DFT results

[DFT-LDA] TiMoN2 (P-6m2), C substituting for N, under +0.8% of biaxial strain in the (0001) plane, 5.56% C: DOS within ~0.4 eV of EF = 0.368 states/eV per atom
[GGA-PBEsol] fluorite-type CoSi2 (Fm-3m) (remark: doubtful): DOS within ~0.4 eV of EF = 0.357 states/eV per atom
[LAK] W2ReO9 (P-3m1): DOS within ~0.4 eV of EF = 0.147 states/eV per atom
[optB86b-vdW] cubic WAl12 (Im-3, No. 204), In(Al), 1 in 24: DOS within ~0.4 eV of EF = 0.331 states/eV per atom